DFT results

According to r²SCAN, Ca₃Zn₈Al₃ in Immm, orthorhombic has a volume of 18.5 Å3/atom.
According to r²SCAN, Ca₂Rh₄PdSb₃ in P-4m2, tetragonal has a rigidity modulus of 27.1 GPa, a modulus of elasticity of 75.4 GPa, a Poisson's coefficient ν of 0.39, a ρ of 7.90 g/cm^3, a bulk modulus −V(∂P/∂V) of 111 GPa and an A^U of 0.61.
According to r²SCAN, Rb2KZnF6 in I4/m has an interband ε2 averaged over 800–2500 nm of 0.62.
At the r²SCAN+U level, Sr₂Fe₃Sb(PO₄)₆ in R3, rhombohedral shows an average partial charge on strontium by Bader partitioning of 1.73 e, an average partial charge on iron by Bader partitioning of 2.09 e, an average partial charge on antimony by Bader partitioning of 3.22 e, an average partial charge on phosphorus by Bader partitioning of 3.89 e and an average partial charge on oxygen by Bader partitioning of -1.51 e.